DFT results

At the HSE06 level, YbCd₂Sb₂ [P3̄m1, no. 164] shows a calculated electronic band gap of 0.5 eV.
At the r2SCAN level, TaPd₂Cu₂ [C2/m, no. 12] shows a mean Ta Bader volume of 13.2 Å³, a mean Pd Bader volume of 16.3 Å³ and a mean Cu Bader volume of 12.1 Å³.
According to r2SCAN, La₂MgIn₃ [Fmmm, no. 69] has an unscreened plasma frequency of 2.57 eV, a Fermi-surface rms average of vF of 3.50 ×10⁵ m/s, a ρλ of 29.3 ×10⁻¹⁶ Ω m², a lowest free-carrier plasma energy of 2.21 eV, a highest plasma frequency ωp in any direction of 2.79 eV and a ρ × λ (best axis) of 25.7 ×10⁻¹⁶ Ω m².
According to r2SCAN, NbMn₃B₂ [P6/mmm, no. 191] has an unscreened free-carrier plasma energy ħω_p of 4.25 eV, a smallest principal value of unscreened ħω_p of 3.30 eV, a first (lowest) plasmon energy of 15.63 eV, a LSPR quality factor −ε′/ε″ (λ = 633 nm) of 0.04, a total solar absorptance of an opaque surface of 42 % and a daylight transmission at 10 nm thickness of 22 %.